{"formula": "molybdomenite (PbSeO3)", "case": "(001) slab, thickness t = 12.8 Å", "xc": "DFT (PBE)", "average nearest-neighbor distance [angstrom]": 1.885, "film thickness (nucleus to nucleus) [angstrom]": 11.11, "smallest interatomic separation [angstrom]": 1.680}